| formula | symmetry | case | functional | remark | result | measured |
|---|---|---|---|---|---|---|
| Sc$_2$Ta$_3$C$_4$ | #12 | neutral vacant Ta site (5-fold site), supercell size: 27 atoms, reference: pure elements | mBEEF | doubtful: it includes the strain energy of another functional's geometry | defect formation energy 5.3 eV | - |
| MgRh2In | Fm-3m | - | DFT-PBEsol | - | D(E) averaged from about 0.4 eV below to about 0.4 eV above E$_F$ 0.359 states/eV per atom | - |
| MgV2O4 | I41/amd | Cd substituting for V, 1 in 8 | DFT-r2SCAN | doubtful: the smearing may have much effect on the result | total spin magnetic moment of the cell 1.149 μ_B | - |
| kotulskite (PdTe) | - | (11$\bar{2}$0) face, 12.5 Å thick film | DFT-HSE06 | - | calculated VBM–CBM gap 0.0 eV | bulk PdTe (NiAs type, P63/mmc): band gap 0 eV (a metal, no gap) |
| Ge3SSeTe | Cm | - | rev-vdW-DF2 | - | calculated lowest direct bandgap 0.319 eV | - |
| Nb$_2$Mn$_3$Si | #194 | - | DFT-r2SCAN | - | D(E) averaged from about 0.4 eV below to about 0.4 eV above E$_F$ 0.809 states/eV per atom; spin polarization near E$_F$ 19.06 %; Voigt–Reuss–Hill shear modulus 114.7 GPa; polycrystalline Young's modulus (Hill) 280.4 GPa; second-order elastic constant C$_{11}$ 335.5 GPa; second-order elastic constant C$_{12}$ 79.75 GPa | - |
| ZrBrCl | #160 | two-dimensional structure, 2 ML | r2SCAN+D3(BJ) | - | average nearest-neighbor distance 2.654 angstrom; vertical distance between the top and bottom atoms 10.22 angstrom; mean spacing of neighbouring layers 6.685 angstrom | - |
| Y$_{10}$Ga$_3$As$_3$ | #189 | neutral vacant As site, supercell size: 32 atoms, reference: pure elements | MACE-MPA-0 (machine-learned potential) | - | defect formation energy 4.0 eV | - |
| Sc$_5$Sb$_4$S | #71 | - | DFT-r2SCAN | - | formation enthalpy -1.3 eV atom⁻¹ | - |
| Ti$_6$PdIn | #200 | Pt at the Pd position, substituted fraction x = 1/4 | DFT-r2SCAN | - | substitution energy -1.4 eV | - |
| PdAl | #198 | Sn at the Al position, substituted fraction x = 1/16 | DFT-HSE06 | doubtful | substitution energy 0.9 eV | - |
| MgPt$_5$Pd$_2$ | #12 | In at the Pd position, substituted fraction x = 1/8 | DFT-r2SCAN | doubtful | substitution energy -1.5 eV | - |
| BaSiO$_3$(001) | #19 | 18.7 Å thick film | PET-MAD-S 1.6 (machine-learned potential) | - | E$_{surf}$ 0.5 J/m2 | - |
| MoPd$_4$(10$\bar{1}$1) | #166 | 4.7 Å thick film | DFT-r2SCAN | - | average nearest-neighbor distance 2.597 angstrom; film thickness (nucleus to nucleus) 4.515 angstrom; shortest interatomic contact 2.411 angstrom | - |
| Ta$_3$Mo$_2$ | #139 | Mn at the Mo position, substituted fraction x = 1/10 | DFT (LDA) | - | D(E) averaged from about 0.4 eV below to about 0.4 eV above E$_F$ 0.832 states/eV per atom | - |
| γ′-TiCo$_3$ | - | Ge at the Ti position, 25% Ge doping | DFT-r2SCAN | doubtful | D(E) averaged from about 0.4 eV below to about 0.4 eV above E$_F$ 0.842 states/eV per atom; spin polarization near E$_F$ -56.35 %; total spin magnetic moment of the cell 14.45 μ_B; highest spin moment of any atom 1.483 μ_B | - |